Relaxed structures from a DFT study of pyrrole adsorbed on Si(111), with one H on each top Si atom

They can include metastable forms and reference structures, such as a clean host or a free molecule. Learned potentials proposed many of the starting structures, and made any amorphous part.

A slab (C4H23NSi54), relaxed in r2SCAN+rVV10 with the first 27 atoms held:
82
Lattice="11.531 0 0 -5.7655 9.9862 0 0 0 31" pbc="T T F"
H 1.922 1.11 5
H 5.766 1.11 5
H 9.609 1.11 5
H 0 4.438 5
H 3.844 4.438 5
H 7.687 4.438 5
H -1.922 7.767 5
H 1.922 7.767 5
H 5.766 7.767 5
Si 1.922 1.11 6.496
Si 5.766 1.11 6.496
Si 9.609 1.11 6.496
Si 0 4.438 6.496
Si 3.844 4.438 6.496
Si 7.687 4.438 6.496
Si -1.922 7.767 6.496
Si 1.922 7.767 6.496
Si 5.766 7.767 6.496
Si 0 0 7.28
Si 3.844 0 7.28
Si 7.687 0 7.28
Si -1.922 3.329 7.28
Si 1.922 3.329 7.28
Si 5.766 3.329 7.28
Si -3.844 6.657 7.28
Si 0 6.657 7.28
Si 3.844 6.657 7.28
Si 7.686 0.001 9.624
Si -1.921 3.327 9.629
Si 1.922 3.328 9.63
Si 5.765 3.33 9.63
Si 0.001 6.657 9.629
Si 3.845 6.656 9.63
Si 7.685 6.658 9.632
Si -5.764 9.985 9.63
Si -1.924 9.985 9.63
Si 0.001 2.218 10.418
Si 3.844 2.218 10.416
Si 7.687 2.218 10.412
Si -1.922 5.548 10.412
Si 1.923 5.547 10.418
Si 5.766 5.546 10.425
Si -3.843 8.876 10.426
Si 0.001 8.877 10.411
Si 3.841 8.878 10.406
Si 0.001 2.216 12.77
Si 3.842 2.219 12.768
Si 7.689 2.213 12.762
Si -1.919 5.545 12.763
Si 1.925 5.548 12.77
Si 5.763 5.555 12.781
Si -3.852 8.874 12.782
Si 0.005 8.876 12.76
Si 3.843 8.876 12.75
Si 1.924 1.109 13.537
Si 5.765 1.108 13.525
Si 9.61 1.103 13.527
Si 0.003 4.436 13.528
Si 3.845 4.436 13.537
Si 7.689 4.432 13.518
Si -1.916 7.767 13.518
Si 1.927 7.769 13.527
Si 5.751 7.774 13.541
H 1.926 1.119 15.033
H 5.768 1.106 15.022
H 9.606 1.098 15.023
H -0.005 4.44 15.025
H 3.836 4.428 15.033
H 7.713 4.404 15.016
H -1.877 7.761 15.016
H 1.928 7.776 15.022
H 5.688 7.809 15.026
H -3.329 6.353 16.361
N 7.41 6.806 16.783
H 6.086 5.138 16.924
H -3.349 8.791 16.924
C 6.23 6.19 17.1
C -4.185 8.136 17.101
C 5.396 7.144 17.637
C 6.101 8.374 17.637
H 4.391 6.974 17.989
H 5.741 9.328 17.988

A slab (C4H23NSi54), relaxed in r2SCAN+rVV10 with the first 27 atoms held:
82
Lattice="11.531 0 0 -5.7655 9.9862 0 0 0 31" pbc="T T F"
H 1.922 1.11 5
H 5.766 1.11 5
H 9.609 1.11 5
H 0 4.438 5
H 3.844 4.438 5
H 7.687 4.438 5
H -1.922 7.767 5
H 1.922 7.767 5
H 5.766 7.767 5
Si 1.922 1.11 6.496
Si 5.766 1.11 6.496
Si 9.609 1.11 6.496
Si 0 4.438 6.496
Si 3.844 4.438 6.496
Si 7.687 4.438 6.496
Si -1.922 7.767 6.496
Si 1.922 7.767 6.496
Si 5.766 7.767 6.496
Si 0 0 7.28
Si 3.844 0 7.28
Si 7.687 0 7.28
Si -1.922 3.329 7.28
Si 1.922 3.329 7.28
Si 5.766 3.329 7.28
Si -3.844 6.657 7.28
Si 0 6.657 7.28
Si 3.844 6.657 7.28
Si 0 0 9.629
Si 3.844 0.003 9.63
Si 7.689 0 9.629
Si -1.921 3.328 9.63
Si 1.925 3.328 9.631
Si 5.765 3.329 9.631
Si -3.842 6.656 9.627
Si -0.001 6.655 9.625
Si 3.845 6.657 9.628
Si 0.002 2.219 10.418
Si 3.845 2.219 10.43
Si 7.688 2.219 10.418
Si -1.921 5.546 10.417
Si 1.921 5.549 10.41
Si 5.769 5.549 10.414
Si -3.842 8.875 10.411
Si 0.001 8.874 10.408
Si 3.845 8.875 10.417
Si 0.001 2.221 12.771
Si 3.846 2.23 12.789
Si 7.691 2.221 12.771
Si -1.92 5.543 12.769
Si 1.926 5.546 12.757
Si 5.765 5.547 12.762
Si -3.843 8.871 12.76
Si 0.003 8.869 12.755
Si 3.846 8.874 12.769
Si 1.922 1.102 13.523
Si 5.771 1.098 13.518
Si 9.612 1.107 13.531
Si 0.007 4.441 13.532
Si 7.685 4.441 13.533
Si 3.845 4.454 13.54
Si -1.919 7.765 13.523
Si 1.923 7.762 13.526
Si 5.768 7.763 13.529
H 1.906 1.07 15.021
H 5.794 1.053 15.015
H 9.611 1.108 15.028
H 0.009 4.443 15.027
H 7.689 4.444 15.029
H 3.834 4.521 15.025
H -1.917 7.776 15.02
H 1.916 7.762 15.022
H 5.773 7.764 15.025
H 3.917 1.608 16.363
N 3.937 2.519 16.788
H 6.048 2.831 16.838
H 1.841 2.844 17.017
C 5.073 3.233 17.055
C 2.834 3.24 17.152
C 4.688 4.433 17.609
C 3.272 4.438 17.67
H 5.354 5.217 17.933
H 2.643 5.226 18.05

A slab (C4H23NSi54), relaxed in r2SCAN+rVV10 with the first 27 atoms held:
82
Lattice="11.531 0 0 -5.7655 9.9862 0 0 0 31" pbc="T T F"
H 1.922 1.11 5
H 5.766 1.11 5
H 9.609 1.11 5
H 0 4.438 5
H 3.844 4.438 5
H 7.687 4.438 5
H -1.922 7.767 5
H 1.922 7.767 5
H 5.766 7.767 5
Si 1.922 1.11 6.496
Si 5.766 1.11 6.496
Si 9.609 1.11 6.496
Si 0 4.438 6.496
Si 3.844 4.438 6.496
Si 7.687 4.438 6.496
Si -1.922 7.767 6.496
Si 1.922 7.767 6.496
Si 5.766 7.767 6.496
Si 0 0 7.28
Si 3.844 0 7.28
Si 7.687 0 7.28
Si -1.922 3.329 7.28
Si 1.922 3.329 7.28
Si 5.766 3.329 7.28
Si -3.844 6.657 7.28
Si 0 6.657 7.28
Si 3.844 6.657 7.28
Si 0 0 9.629
Si 3.845 0.003 9.63
Si 7.689 0 9.629
Si -1.921 3.328 9.63
Si 1.924 3.329 9.631
Si 5.765 3.329 9.631
Si -3.841 6.656 9.626
Si 0 6.656 9.626
Si 3.845 6.657 9.628
Si 0.003 2.219 10.418
Si 3.845 2.22 10.429
Si 7.688 2.219 10.418
Si -1.92 5.547 10.417
Si 1.921 5.549 10.412
Si 5.77 5.549 10.411
Si -3.842 8.875 10.409
Si 0.001 8.875 10.41
Si 3.845 8.876 10.417
Si 0.001 2.222 12.771
Si 3.846 2.231 12.788
Si 7.692 2.222 12.771
Si -1.92 5.544 12.769
Si 1.926 5.548 12.759
Si 5.766 5.548 12.757
Si -3.843 8.871 12.757
Si 0.004 8.872 12.759
Si 3.846 8.875 12.769
Si 1.923 1.101 13.52
Si 5.771 1.103 13.521
Si 9.612 1.107 13.531
Si 0.007 4.441 13.533
Si 7.685 4.442 13.532
Si 3.847 4.456 13.537
Si -1.919 7.766 13.523
Si 1.924 7.763 13.528
Si 5.769 7.763 13.527
H 1.905 1.06 15.017
H 5.791 1.069 15.019
H 9.612 1.109 15.028
H 0.006 4.445 15.028
H 7.685 4.444 15.027
H 3.852 4.524 15.022
H -1.92 7.776 15.02
H 1.919 7.763 15.024
H 5.775 7.763 15.023
H 3.872 1.626 16.38
N 3.841 2.542 16.792
H 1.725 2.813 16.875
H 5.934 2.912 16.98
C 2.696 3.238 17.07
C 4.936 3.29 17.126
C 3.066 4.453 17.599
C 4.483 4.486 17.635
H 2.39 5.229 17.921
H 5.102 5.293 17.993

A slab (C4H23NSi54), relaxed in r2SCAN+rVV10 with the first 27 atoms held:
82
Lattice="11.531 0 0 -5.7655 9.9862 0 0 0 31" pbc="T T F"
H 1.922 1.11 5
H 5.766 1.11 5
H 9.609 1.11 5
H 0 4.438 5
H 3.844 4.438 5
H 7.687 4.438 5
H -1.922 7.767 5
H 1.922 7.767 5
H 5.766 7.767 5
Si 1.922 1.11 6.496
Si 5.766 1.11 6.496
Si 9.609 1.11 6.496
Si 0 4.438 6.496
Si 3.844 4.438 6.496
Si 7.687 4.438 6.496
Si -1.922 7.767 6.496
Si 1.922 7.767 6.496
Si 5.766 7.767 6.496
Si 0 0 7.28
Si 3.844 0 7.28
Si 7.687 0 7.28
Si -1.922 3.329 7.28
Si 1.922 3.329 7.28
Si 5.766 3.329 7.28
Si -3.844 6.657 7.28
Si 0 6.657 7.28
Si 3.844 6.657 7.28
Si 3.844 0 9.629
Si 7.687 -0.001 9.629
Si 1.924 3.33 9.631
Si 5.765 3.328 9.629
Si 9.608 3.328 9.629
Si -3.844 6.659 9.625
Si 0.003 6.656 9.63
Si 3.841 6.655 9.631
Si 5.765 9.984 9.629
Si 0.001 2.217 10.41
Si 3.844 2.217 10.418
Si 7.687 2.218 10.417
Si -1.923 5.549 10.409
Si 1.922 5.546 10.432
Si 5.768 5.549 10.408
Si -3.843 8.877 10.416
Si 0.001 8.875 10.416
Si 3.843 8.874 10.418
Si -0.002 2.215 12.76
Si 3.848 2.225 12.77
Si 7.686 2.219 12.77
Si -1.929 5.548 12.757
Si 1.93 5.543 12.791
Si 5.765 5.547 12.753
Si -3.845 8.873 12.768
Si 0.003 8.876 12.768
Si 3.844 8.872 12.77
Si 1.925 1.109 13.521
Si 5.765 1.108 13.533
Si 9.609 1.107 13.527
Si -0.01 4.436 13.515
Si 3.859 4.438 13.541
Si 7.684 4.44 13.526
Si -1.919 7.765 13.526
Si 1.922 7.767 13.54
Si 5.766 7.76 13.53
H 1.912 1.103 15.02
H 5.768 1.106 15.029
H 9.618 1.112 15.024
H -0.065 4.42 15.011
H 3.93 4.442 15.026
H 7.686 4.447 15.022
H -1.918 7.759 15.023
H 1.92 7.787 15.036
H 5.767 7.755 15.026
H 1.377 3.108 16.482
H 1.248 5.597 16.716
N 2.131 3.659 16.853
C 2.116 5.021 16.991
H 3.537 2.102 17.24
C 3.332 3.159 17.276
C 3.33 5.399 17.518
C 4.099 4.221 17.698
H 3.628 6.409 17.746
H 5.101 4.158 18.091
